DFT results

LDA run on SnHfS2Se2 in C2/m, no. 12 finished: heat of formation = -0.89 eV/atom